Calculations on MnFe₂ (#69) with PET-OMat-S (machine-learned potential) (remark: without LO-TO splitting) yield a highest-frequency Γ mode without LO–TO splitting of 278 cm^-1.
Calculations on TiAsCl (P3m1) with PET-MAD-S 1.6+D3(BJ) (machine-learned potential) (remark: without LO-TO splitting) yield a highest-frequency Γ mode without LO–TO splitting of 339 cm^-1.
Calculations on Cu₅Al (#10) with EAM (force field) (remark: without LO-TO splitting) yield a highest-frequency Γ mode without LO–TO splitting of 303 cm^-1.
Calculations on Bi2TeSe (R-3m) with PBEsol (remark: without LO-TO splitting) yield a highest-frequency Γ mode without LO–TO splitting of 129 cm^-1.
With PET-OMat-S (machine-learned potential), we obtain for SnSiC₂ (#122) (remark: without LO-TO splitting) a highest-frequency Γ mode without LO–TO splitting of 781 cm^-1.
With SevenNet-l3i5 (machine-learned potential), we obtain for WMnCo2P2 (Pmn21) (remark: without LO-TO splitting) a highest-frequency Γ mode without LO–TO splitting of 422 cm^-1.
With PBE, we obtain for Ni₂GeSi (#26) (remark: without LO-TO splitting) a highest-frequency Γ mode without LO–TO splitting of 365 cm^-1.
With PBE+D3(BJ), we obtain for HfPtSSe₃ (#8) (remark: without LO-TO splitting) a highest-frequency Γ mode without LO–TO splitting of 332 cm^-1.
Calculations on AgCu2Al3O6 (C2/m) with PBEsol (remark: without LO-TO splitting) yield a highest-frequency Γ mode without LO–TO splitting of 736 cm^-1.
Calculations on In8Se5S3 (Cm) with PET-OMAD-S+D3(BJ) (machine-learned potential) (remark: without LO-TO splitting) yield a highest-frequency Γ mode without LO–TO splitting of 298 cm^-1.
Calculations on PbSnSTe (#160) with LDA (remark: without LO-TO splitting) yield a highest-frequency Γ mode without LO–TO splitting of 167 cm^-1.
With PBEsol, we obtain for HfTiAg (I4mm) (remark: without LO-TO splitting) a highest-frequency Γ mode without LO–TO splitting of 248 cm^-1.
With PBE, we obtain for PtCdPb (P4/nmm) (remark: without LO-TO splitting) a highest-frequency Γ mode without LO–TO splitting of 126 cm^-1.
With PBEsol, we obtain for BeCoNiGe (F-43m) (remark: without LO-TO splitting) a highest-frequency Γ mode without LO–TO splitting of 375 cm^-1.
With SevenNet-l3i5 (machine-learned potential), we obtain for NaLiSe (#216) (remark: without LO-TO splitting) a highest-frequency Γ mode without LO–TO splitting of 233 cm^-1.
Calculations on MnFeCo (#156) with MEAM (force field) (remark: without LO-TO splitting) yield a highest-frequency Γ mode without LO–TO splitting of 259 cm^-1.
With SevenNet-l3i5 (machine-learned potential), we obtain for MgZnSe₂ (#186) (remark: without LO-TO splitting) a highest-frequency Γ mode without LO–TO splitting of 307 cm^-1.
Calculations on AgCuAl₂ (#187) with EAM (force field) (remark: doubtful: it relaxed to a cell whose proportions differ from the given one's by over 8%; without LO-TO splitting) yield a highest-frequency Γ mode without LO–TO splitting of 275 cm^-1.
Calculations on KAgBr₂ (#164) with PBEsol (remark: without LO-TO splitting) yield a highest-frequency Γ mode without LO–TO splitting of 149 cm^-1.
With PBEsol, we obtain for SrCa₃O₄ (#166) (remark: without LO-TO splitting) a highest-frequency Γ mode without LO–TO splitting of 514 cm^-1.
With MACE-MPA-0 (machine-learned potential), we obtain for Hf₂RuNi (#123) (remark: without LO-TO splitting) a highest-frequency Γ mode without LO–TO splitting of 145 cm^-1.
With SevenNet-0 (machine-learned potential), we obtain for Mn₂Fe₃ (#12) (remark: without LO-TO splitting) a highest-frequency Γ mode without LO–TO splitting of 287 cm^-1.
With PET-OMat-S (machine-learned potential), we obtain for TiVSi₂ (#65) (remark: without LO-TO splitting) a highest-frequency Γ mode without LO–TO splitting of 391 cm^-1.
Calculations on Cd₄ZnTe₅ (#44) with PBE (remark: without LO-TO splitting) yield a highest-frequency Γ mode without LO–TO splitting of 163 cm^-1.
Calculations on FeNi₂ (#139) with MEAM (force field) (remark: without LO-TO splitting) yield a highest-frequency Γ mode without LO–TO splitting of 281 cm^-1.
Calculations on Li2TaNbO6 (R-3) with MACE-MPA-0 (machine-learned potential) (remark: without LO-TO splitting) yield a highest-frequency Γ mode without LO–TO splitting of 883 cm^-1.
Calculations on TaWGeSi₃ (#38) with SevenNet-l3i5 (machine-learned potential) (remark: without LO-TO splitting) yield a highest-frequency Γ mode without LO–TO splitting of 421 cm^-1.
Calculations on MnCoAlSi (#216) with PBEsol (remark: without LO-TO splitting) yield a highest-frequency Γ mode without LO–TO splitting of 381 cm^-1.
With PBEsol, we obtain for RuNbO₄ (#65) (remark: without LO-TO splitting) a highest-frequency Γ mode without LO–TO splitting of 691 cm^-1.
With MACE-MPA-0 (machine-learned potential), we obtain for PtPdSi₂ (#11) (remark: without LO-TO splitting) a highest-frequency Γ mode without LO–TO splitting of 349 cm^-1.
Calculations on NiAg2Al5 (Pmm2) with MACE-MPA-0 (machine-learned potential) (remark: without LO-TO splitting) yield a highest-frequency Γ mode without LO–TO splitting of 304 cm^-1.
With PBEsol, we obtain for ZnSiN₂ (zinc silicon nitride) (#160) (remark: without LO-TO splitting) a highest-frequency Γ mode without LO–TO splitting of 1005 cm^-1.